DFT results

compound; space group; case; experiment; theory; remark; electron work function [eV]
C₄Hf₂NbTa(110); P4/mmm; 4.6 Å film; -; RPBE; -; 2.94
SeSn₂Te(11-20); R-3m; 6.5 Å film; -; revPBE; -; 4.24
4H-Ag(0001); P6₃/mmc; 7.3 Å film; Ag (Fm-3m): work function 4.7 eV (clean surface); PBEsol; doubtful: the k-mesh, or the interpolation on it, may be too coarse; 4.48
N₃Ti₂Zr(001); Immm; 9.2 Å film; -; LDA; -; 3.74
Al₂Ti(001); I4₁/amd; 12.1 Å film; -; LDA; -; 4.48
HfZrO4; Cmmm; (100) surface, 3.4 Å film; -; AM05; -; 5.48
Ge₂P₂Te; P-3m1; sheet, 2 layers; -; LDA; -; 5.09
AlS₂Se₂V; Pm; sheet, 2 layers; -; PBE+D3(BJ); doubtful; 5.63
L21 Cu₂InSc(110); -; 6.8 Å film; -; PBE; -; 4.12
PtNiGeSi; Pmn21; (100) surface, 5.3 Å film; -; PBE; -; 4.43
C40 VSi2; P6422; (0001) surface, 4.2 Å film; VSi2 (P6222): work function 3.2 eV (298 K); r²SCAN; -; 4.35
In₂N₅Y₃(11-20); R-3m; 5.2 Å film; -; LDA; -; 3.88